| Crystal | Functional | Work of separation [J/m^2] | Minimum interfacial distance [Å] | Interface dipole potential step ΔV [eV] |
|---|---|---|---|---|
| InVO4 (010)/MoSe2 (0001) interface | r2SCAN+rVV10 | 0.284 | 3.08 | 1.39 |